DFT results

We ran r2SCAN meta-GGA on Al diffusion along the (21-31) twin boundary in hcp Ru (remark: this method missed its lab check) and found that its total activation energy for diffusion along [-12-1-3] is 2.56 eV, its activation energy including any defect formation (in the plane, perpendicular to [-12-1-3]) is 2.99 eV, its activation energy difference relative to bulk diffusion, along the easiest direction is -2.19 eV and its ΔQ + E_seg for the direction of lowest activation energy, with ΔQ = Qgb − Q_bulk is -2.78 eV.
We ran r2SCAN meta-GGA on O diffusion along the Σ5 (210)[001] symmetric tilt grain boundary in fcc Cu (remark: this method missed its lab check) and found that its total activation energy for diffusion along [001] is 0.34 eV, its total activation energy for diffusion along [1-20] is 0.67 eV, its activation energy difference relative to bulk diffusion, along the easiest direction is -0.25 eV and its ΔQ + E_seg for the direction of lowest activation energy, with ΔQ = Qgb − Q_bulk is -1.39 eV.
When Co diffusion along the coincident-site Cu(111)/SiO₂(0001) heterointerface (O-terminated α-quartz SiO₂) (4:1 coincidence cell, rotation angle 0°, SiO₂ strained by 2.8% and 2.8%) is calculated with r2SCAN meta-GGA (remark: this method missed its lab check; an idealized interface; may depend on the cell's width), the total activation energy for diffusion along [-101] is 1.01 eV, the activation energy difference relative to bulk diffusion, along the easiest direction is -0.97 eV and the ΔQ + E_seg for the direction of lowest activation energy, with ΔQ = Qgb − Q_bulk is -1.32 eV.
When diffusion of H atoms along the Σ5 (210) symmetric tilt grain boundary ([001] tilt axis) in bcc Nb is calculated with RPBE (remark: the same calculation in r2SCAN missed its lab check), the total activation energy for diffusion along [001] is 0.20 eV, the total activation energy for diffusion along [1-20] is 0.30 eV, the activation energy difference relative to bulk diffusion, along the easiest direction is 0.05 eV and the ΔQ + E_seg for the direction of lowest activation energy, with ΔQ = Qgb − Q_bulk is 0.00 eV.
When Ru diffusion in Rh (bulk) is calculated with RPBE (remark: the same calculation in r2SCAN missed its lab check; not relaxed in its magnetic state), the activation enthalpy of diffusion, including any defect formation enthalpy is 3.76 eV.
When B diffusion along the Σ9 (221)[1-10] symmetric tilt grain boundary in bcc Mo is calculated with r2SCAN meta-GGA (remark: this method missed its lab check), the total activation energy for diffusion along [1-10] is 1.53 eV, the total activation energy for diffusion along [11-4] is 2.25 eV, the activation energy difference relative to bulk diffusion, along the easiest direction is 0.24 eV and the ΔQ + E_seg for the direction of lowest activation energy, with ΔQ = Qgb − Q_bulk is -2.70 eV.
When B diffusion along the coherent interface of Rh(111) with Ru(0001) (1:1 interface supercell, azimuthal rotation 0°, misfit strain of -0.6% and -0.6% taken up by Ru) is calculated with DFT (PBEsol) (remark: the same calculation in r2SCAN missed its lab check; an idealized interface), the total activation energy for diffusion along [-101] is 2.24 eV, the total activation energy for diffusion along [1-21] is 2.24 eV, the activation energy difference relative to bulk diffusion, along the easiest direction is -0.06 eV and the ΔQ + E_seg for the direction of lowest activation energy, with ΔQ = Qgb − Q_bulk is -0.13 eV.
We ran DFT (PBEsol) on Si diffusion along the coincidence interface of Rh(111) with bcc Ta(110) (matched at 6:5 surface cells, rotated by 19.5°, Ta strained by -0.4% and -2.4%) (remark: the same calculation in r2SCAN missed its lab check; an idealized interface; metastable, as the host can rebuild around the defect; may depend on the cell's width) and found that its total activation energy for diffusion along [-101] is 2.42 eV, its total activation energy for diffusion along [1-21] is 2.42 eV, its activation energy difference relative to bulk diffusion, along the easiest direction is -0.82 eV and its ΔQ + E_seg for the direction of lowest activation energy, with ΔQ = Qgb − Q_bulk is -0.91 eV.
When titanium grain boundary diffusion in fcc iridium at the Σ9 (221)[1-10] symmetric tilt GB is calculated with r2SCAN meta-GGA (remark: this method missed its lab check), the total activation energy for diffusion along [1-10] is 3.03 eV, the total activation energy for diffusion along [11-4] is 3.54 eV, the activation energy difference relative to bulk diffusion, along the easiest direction is -1.40 eV and the ΔQ + E_seg for the direction of lowest activation energy, with ΔQ = Qgb − Q_bulk is -1.63 eV.
We ran RPBE on in-plane H diffusion at the Ir(111)/TiN(111) coincidence interface (N-terminated TiN) (16:13 coincidence cell, rotation angle 13.9°, TiN strained by 0.8% and 0.8%) (remark: the same calculation in r2SCAN missed its lab check; an idealized interface) and found that its total activation energy for diffusion along [-101] is 0.81 eV, its total activation energy for diffusion along [1-21] is 0.81 eV, its activation energy difference relative to bulk diffusion, along the easiest direction is 0.49 eV and its ΔQ + E_seg for the direction of lowest activation energy, with ΔQ = Qgb − Q_bulk is -0.52 eV.
We ran DFT (PBEsol) on Si diffusion along the coincidence interface of Rh(111) with Si-terminated 3C-SiC(111) (4:3 coincidence cell, rotation angle 30°, SiC strained by 0.7% and 0.7%) (remark: the same calculation in r2SCAN missed its lab check; an idealized interface) and found that its total activation energy for diffusion along [-101] is 2.74 eV, its total activation energy for diffusion along [1-21] is 2.74 eV, its activation energy difference relative to bulk diffusion, along the easiest direction is -0.50 eV and its ΔQ + E_seg for the direction of lowest activation energy, with ΔQ = Qgb − Q_bulk is -0.57 eV.
When in-plane Hf diffusion at the Cu(111)/TiN(111) coincidence interface (N-terminated TiN) (4:3 coincidence cell, rotation angle 30°, TiN strained by -2.4% and -2.4%) is calculated with RPBE (remark: the same calculation in r2SCAN missed its lab check; an idealized interface), the total activation energy for diffusion along [-101] is 3.58 eV and the total activation energy for diffusion along [1-21] is 3.58 eV.
We ran r2SCAN meta-GGA on hydrogen volume diffusion in crystalline fcc gold (remark: this method missed its lab check) and found that its activation enthalpy of diffusion, including any defect formation enthalpy is 0.17 eV.
We ran DFT (PBEsol) on Cu self-diffusion along the coincidence interface of Cu(111) with O-terminated α-Al2O3(0001) (13:4 coincidence cell, rotation angle 13.9°, Al₂O₃ strained by -4.2% and -4.2%) (remark: the same calculation in r2SCAN missed its lab check; an idealized interface; may depend on the cell's width; not relaxed in its magnetic state) and found that its total activation energy for diffusion along [-101] is 1.19 eV, its total activation energy for diffusion along [1-21] is 1.19 eV and its activation energy difference relative to bulk diffusion, along the easiest direction is -0.88 eV.
We ran DFT (PBEsol) on oxygen diffusion along the CSL heterointerface of Rh(111) and β-phase Si₃N₄(0001) (25:3 coincidence cell, rotation angle 30°, Si₃N₄ strained by 2% and 2%) (remark: the same calculation in r2SCAN missed its lab check; an idealized interface; metastable, as the host can rebuild around the defect) and found that its total activation energy for diffusion along [-101] is 1.59 eV, its total activation energy for diffusion along [1-21] is 1.59 eV, its activation energy difference relative to bulk diffusion, along the easiest direction is 0.10 eV and its ΔQ + E_seg for the direction of lowest activation energy, with ΔQ = Qgb − Q_bulk is -2.41 eV.
We ran r2SCAN meta-GGA on Cl diffusion along the coincidence interface of Ir(111) with Si-terminated 3C-SiC(111) (matched at 4:3 surface cells, rotated by 30°, SiC strained by 1.9% and 1.9%) (remark: this method missed its lab check; an idealized interface) and found that its total activation energy for diffusion along [-101] is 3.67 eV, its total activation energy for diffusion along [1-21] is 3.67 eV, its activation energy difference relative to bulk diffusion, along the easiest direction is 0.48 eV and its ΔQ + E_seg for the direction of lowest activation energy, with ΔQ = Qgb − Q_bulk is -1.89 eV.
When N diffusion along the [1-210] symmetric tilt boundary with a (10-11) boundary plane in hcp Ti is calculated with RPBE (remark: the same calculation in r2SCAN missed its lab check), the total activation energy for diffusion along [1-210] is 2.00 eV, the total activation energy for diffusion along [10-1-2] is 2.27 eV, the activation energy difference relative to bulk diffusion, along the easiest direction is -0.30 eV and the ΔQ + E_seg for the direction of lowest activation energy, with ΔQ = Qgb − Q_bulk is -0.35 eV.
When Cu diffusion along the coincidence interface of Ru(0001) with Ti-terminated TiN(111) (16:13 coincidence cell, rotation angle 13.9°, TiN strained by 0.3% and 0.3%) is calculated with DFT (PBEsol) (remark: the same calculation in r2SCAN missed its lab check; an idealized interface), the total activation energy for diffusion along [2-1-10] is 4.13 eV, the total activation energy for diffusion along [01-10] is 4.13 eV, the activation energy difference relative to bulk diffusion, along the easiest direction is -0.89 eV and the ΔQ + E_seg for the direction of lowest activation energy, with ΔQ = Qgb − Q_bulk is -1.55 eV.
When S diffusion along the coincidence interface of Ir(111) with bcc Ta(110) (6:5 interface supercell, azimuthal rotation 19.5°, misfit strain of 0.8% and -1.3% taken up by Ta) is calculated with r2SCAN meta-GGA (remark: this method missed its lab check; an idealized interface; metastable, as the host can rebuild around the defect; the defect probably lies lower away from the interface), the total activation energy for diffusion along [-101] is 0.54 eV and the total activation energy for diffusion along [1-21] is 0.54 eV.
When Mo self-diffusion along the coincidence interface of Mo(110) with two sheets of graphene (matched at 16:22 surface cells, rotated by 6.2°, graphene strained by -0.1% and -2.6%) is calculated with r2SCAN+rVV10 (remark: the same calculation in r2SCAN missed its lab check; an idealized interface), the total activation energy for diffusion along [-111] is 2.44 eV, the total activation energy for diffusion along [1-12] is 2.44 eV and the activation energy difference relative to bulk diffusion, along the easiest direction is -2.12 eV.
We ran RPBE on O diffusion along the coincidence interface of Ru(0001) with β-Si3N4(0001) (matched at 25:3 surface cells, rotated by 30°, Si3N4 strained by 2.6% and 2.6%) (remark: the same calculation in r2SCAN missed its lab check; an idealized interface) and found that its total activation energy for diffusion along [2-1-10] is 1.79 eV, its total activation energy for diffusion along [01-10] is 1.79 eV, its activation energy difference relative to bulk diffusion, along the easiest direction is 0.81 eV and its ΔQ + E_seg for the direction of lowest activation energy, with ΔQ = Qgb − Q_bulk is -2.34 eV.
We ran RPBE on Au diffusion along the coincidence interface of Cu(111) with Si-terminated 3C-SiC(111) (13:9 coincidence cell, rotation angle 13.9°, SiC strained by -1.4% and -1.4%) (remark: the same calculation in r2SCAN missed its lab check; an idealized interface) and found that its total activation energy for diffusion along [-101] is 1.57 eV, its total activation energy for diffusion along [1-21] is 1.57 eV, its activation energy difference relative to bulk diffusion, along the easiest direction is 0.00 eV and its ΔQ + E_seg for the direction of lowest activation energy, with ΔQ = Qgb − Q_bulk is -0.40 eV.
We ran DFT (PBEsol) on nitrogen diffusion along the CSL heterointerface of Rh(111) and Ta-terminated TaN(0001) in the WC structure (16:13 coincidence cell, rotation angle 13.9°, TaN strained by 1.5% and 1.5%) (remark: the same calculation in r2SCAN missed its lab check; an idealized interface) and found that its total activation energy for diffusion along [-101] is 2.13 eV, its total activation energy for diffusion along [1-21] is 2.13 eV, its activation energy difference relative to bulk diffusion, along the easiest direction is 0.74 eV and its ΔQ + E_seg for the direction of lowest activation energy, with ΔQ = Qgb − Q_bulk is -1.37 eV.
When Si diffusion along the coincidence interface of Mo(110) with β-Si3N4(0001) (matched at 15:2 surface cells, rotated by 19.5°, Si3N4 strained by 3.6% and 1.5%) is calculated with r2SCAN meta-GGA (remark: this method missed its lab check; an idealized interface), the total activation energy for diffusion along [-111] is 3.74 eV, the total activation energy for diffusion along [1-12] is 3.74 eV, the activation energy difference relative to bulk diffusion, along the easiest direction is -0.50 eV and the ΔQ + E_seg for the direction of lowest activation energy, with ΔQ = Qgb − Q_bulk is -1.17 eV.
We ran r2SCAN meta-GGA on C diffusion along the coincidence interface of Ir(111) with Ta-terminated WC-type TaN(0001) (matched at 16:13 surface cells, rotated by 13.9°, TaN strained by 2.7% and 2.7%) (remark: this method missed its lab check; an idealized interface) and found that its total activation energy for diffusion along [-101] is 2.75 eV, its total activation energy for diffusion along [1-21] is 2.75 eV, its activation energy difference relative to bulk diffusion, along the easiest direction is 1.20 eV and its ΔQ + E_seg for the direction of lowest activation energy, with ΔQ = Qgb − Q_bulk is -1.01 eV.
We ran r2SCAN meta-GGA on titanium volume diffusion in crystalline fcc aluminum (remark: this method missed its lab check) and found that its activation enthalpy of diffusion, including any defect formation enthalpy is 2.32 eV.
We ran DFT (PBEsol) on indium diffusion along the CSL heterointerface of Cu(111) and N-terminated TaN(0001) in the WC structure (4:3 coincidence cell, rotation angle 30°, TaN strained by -0.6% and -0.6%) (remark: the same calculation in r2SCAN missed its lab check; an idealized interface) and found that its total activation energy for diffusion along [-101] is 0.99 eV, its total activation energy for diffusion along [1-21] is 0.99 eV, its activation energy difference relative to bulk diffusion, along the easiest direction is -0.81 eV and its ΔQ + E_seg for the direction of lowest activation energy, with ΔQ = Qgb − Q_bulk is -0.82 eV.
When oxygen grain boundary diffusion in fcc silver at the Σ9 (221)[1-10] symmetric tilt GB is calculated with DFT (PBEsol) (remark: the same calculation in r2SCAN missed its lab check), the total activation energy for diffusion along [1-10] is 0.18 eV, the total activation energy for diffusion along [11-4] is 1.13 eV, the activation energy difference relative to bulk diffusion, along the easiest direction is -0.29 eV and the ΔQ + E_seg for the direction of lowest activation energy, with ΔQ = Qgb − Q_bulk is -1.18 eV.
We ran r2SCAN meta-GGA on silicon interfacial diffusion at the coincidence-lattice interface of Rh(111) against Al-terminated Al₂O₃(0001) in its α phase (3:1 coincidence cell, rotation angle 30°, Al₂O₃ strained by -2.2% and -2.2%) (remark: this method missed its lab check; an idealized interface; the cell's two interfaces act on each other across the thin layer) and found that its total activation energy for diffusion along [-101] is 2.15 eV, its total activation energy for diffusion along [1-21] is 2.15 eV, its activation energy difference relative to bulk diffusion, along the easiest direction is -0.70 eV and its ΔQ + E_seg for the direction of lowest activation energy, with ΔQ = Qgb − Q_bulk is -1.13 eV.